{"compound": "a parallel bilayer of WSe2 sliding from AbA BcB to AbA CaC stacking", "system": "at -4% biaxial strain, sites lettered from the bottom, anions in capitals", "method": "optB86b-vdW", "remark": "not checked against measurements; sensitive to the choice of valence shells", "shear domain wall energy (Frenkel-Kontorova model) [eV/nm]": 1.002, "tensile domain wall energy γDW from the Frenkel-Kontorova model [eV/nm]": 1.560, "domain wall width w_tensile (FK model) [nm]": 7.75}
{"compound": "bilayer MoS2 (0° twist, sliding from AbA BcB to AbA CaC)", "system": "-1% in-plane biaxial strain, sites labeled bottom to top, uppercase for anions and lowercase for cations", "method": "rev-vdW-DF2", "remark": "not checked against measurements; sensitive to the choice of valence shells", "shear domain wall energy (Frenkel-Kontorova model) [eV/nm]": 0.979, "tensile domain wall energy γDW from the Frenkel-Kontorova model [eV/nm]": 1.578, "domain wall width w_tensile (FK model) [nm]": 6.43}
{"compound": "antiparallel SnSe2 homobilayer switching from AbC AcB to AbC BaC stacking by interlayer sliding", "system": "-2% in-plane biaxial strain, sites labeled bottom to top, uppercase for anions and lowercase for cations", "method": "DFT-LDA", "remark": "not checked against measurements", "shear domain wall energy (Frenkel-Kontorova model) [eV/nm]": 0.886, "tensile domain wall energy γDW from the Frenkel-Kontorova model [eV/nm]": 1.484, "domain wall width w_tensile (FK model) [nm]": 5.04}
{"compound": "a parallel bilayer of MoSe2 sliding from AbA BcB to AbA CaC stacking", "system": "at +2% biaxial strain, sites lettered from the bottom, anions in capitals", "method": "DFT-LDA", "remark": "not checked against measurements", "shear domain wall energy (Frenkel-Kontorova model) [eV/nm]": 1.018, "tensile domain wall energy γDW from the Frenkel-Kontorova model [eV/nm]": 1.630, "domain wall width w_tensile (FK model) [nm]": 5.04}
{"compound": "antiparallel PtS2 homobilayer switching from AbC AcB to AbC BaC stacking by interlayer sliding", "system": "vertical pressure Pz = 1 GPa, site labels in bottom-up order, uppercase anions", "method": "DFT-LDA", "remark": "not checked against measurements", "shear domain wall energy (Frenkel-Kontorova model) [eV/nm]": 1.167, "tensile domain wall energy γDW from the Frenkel-Kontorova model [eV/nm]": 1.941, "domain wall width w_tensile (FK model) [nm]": 3.97}
{"compound": "bilayer of WSSe (Se-W-S from the bottom) on WSSe (S-W-Se from the bottom) sliding from AbA BcB to AbA CaC stacking", "system": "bottom-up stacking notation, uppercase anions", "method": "rev-vdW-DF2", "remark": "not checked against measurements; sensitive to the choice of valence shells", "shear domain wall energy (Frenkel-Kontorova model) [eV/nm]": 0.927, "tensile domain wall energy γDW from the Frenkel-Kontorova model [eV/nm]": 1.459, "domain wall width w_tensile (FK model) [nm]": 6.85}
{"compound": "antiparallel HfS2 homobilayer switching from AbC AcB to AbC BaC stacking by interlayer sliding", "system": "bottom-up stacking notation, uppercase anions", "method": "DFT-LDA", "remark": "not checked against measurements", "shear domain wall energy (Frenkel-Kontorova model) [eV/nm]": 0.638, "tensile domain wall energy γDW from the Frenkel-Kontorova model [eV/nm]": 0.993, "domain wall width w_tensile (FK model) [nm]": 7.73}
{"compound": "antiparallel SnS2 homobilayer switching from AbC AcB to AbC BaC stacking by interlayer sliding", "system": "+4% in-plane biaxial strain, sites labeled bottom to top, uppercase for anions and lowercase for cations", "method": "rev-vdW-DF2", "remark": "not checked against measurements; sensitive to the choice of valence shells", "shear domain wall energy (Frenkel-Kontorova model) [eV/nm]": 0.754, "tensile domain wall energy γDW from the Frenkel-Kontorova model [eV/nm]": 1.194, "domain wall width w_tensile (FK model) [nm]": 4.32}
{"compound": "parallel InSe homobilayer undergoing a sliding-induced stacking transition from AbbA BccB to AbbA CaaC", "system": "+2% in-plane biaxial strain, sites labeled bottom to top, uppercase for anions and lowercase for cations", "method": "optB86b-vdW", "remark": "not checked against measurements; sensitive to the choice of valence shells", "shear domain wall energy (Frenkel-Kontorova model) [eV/nm]": 0.664, "tensile domain wall energy γDW from the Frenkel-Kontorova model [eV/nm]": 1.074, "domain wall width w_tensile (FK model) [nm]": 5.07}
{"compound": "α-In2Se3 bilayer with outward-facing fourfold-coordinated sides along the AbBcA BaCcB → AbBcA CbAaC sliding path", "system": "+4% in-plane biaxial strain, sites labeled bottom to top, uppercase for anions and lowercase for cations", "method": "DFT-LDA", "remark": "not checked against measurements; rough, as the gap is nearly or fully closed", "shear domain wall energy (Frenkel-Kontorova model) [eV/nm]": 0.767, "tensile domain wall energy γDW from the Frenkel-Kontorova model [eV/nm]": 1.359, "domain wall width w_tensile (FK model) [nm]": 4.64}
{"compound": "antiparallel ZrSe2 homobilayer switching from AbC AcB to AbC BaC stacking by interlayer sliding", "system": "vertical pressure Pz = 2 GPa, site labels in bottom-up order, uppercase anions", "method": "DFT-LDA", "remark": "not checked against measurements; rough, as the gap is nearly or fully closed", "shear domain wall energy (Frenkel-Kontorova model) [eV/nm]": 0.840, "tensile domain wall energy γDW from the Frenkel-Kontorova model [eV/nm]": 1.321, "domain wall width w_tensile (FK model) [nm]": 5.07}
{"compound": "parallel-stacked bilayer BN sliding from the Ab Bc to the Ab Ca configuration", "system": "-4% in-plane biaxial strain, sites labeled bottom to top, uppercase for anions and lowercase for cations", "method": "rev-vdW-DF2", "remark": "not checked against measurements; sensitive to the choice of valence shells", "shear domain wall energy (Frenkel-Kontorova model) [eV/nm]": 0.677, "tensile domain wall energy γDW from the Frenkel-Kontorova model [eV/nm]": 1.168, "domain wall width w_tensile (FK model) [nm]": 12.66}
{"compound": "a parallel bilayer of MoSi2N4 sliding from AbBcBbA BcCaCcB to AbBcBbA CaAbAaC stacking", "system": "sites lettered from the bottom, anions in capitals", "method": "rev-vdW-DF2", "remark": "not checked against measurements; sensitive to the choice of valence shells", "shear domain wall energy (Frenkel-Kontorova model) [eV/nm]": 1.514, "tensile domain wall energy γDW from the Frenkel-Kontorova model [eV/nm]": 2.537, "domain wall width w_tensile (FK model) [nm]": 12.32}
{"compound": "a parallel bilayer of WS2 sliding from AbA BcB to AbA CaC stacking", "system": "under a vertical pressure of 8 GPa, sites lettered from the bottom, anions in capitals", "method": "r2SCAN+rVV10", "remark": "not checked against measurements", "shear domain wall energy (Frenkel-Kontorova model) [eV/nm]": 1.882, "tensile domain wall energy γDW from the Frenkel-Kontorova model [eV/nm]": 3.018, "domain wall width w_tensile (FK model) [nm]": 3.65}
{"compound": "R-type H-MoTe2 homobilayer undergoing interlayer translation from AbA BcB to AbA CaC registry", "system": "+4% in-plane biaxial strain, sites labeled bottom to top, uppercase for anions and lowercase for cations", "method": "optB86b-vdW", "remark": "not checked against measurements; sensitive to the choice of valence shells", "shear domain wall energy (Frenkel-Kontorova model) [eV/nm]": 0.859, "tensile domain wall energy γDW from the Frenkel-Kontorova model [eV/nm]": 1.401, "domain wall width w_tensile (FK model) [nm]": 4.41}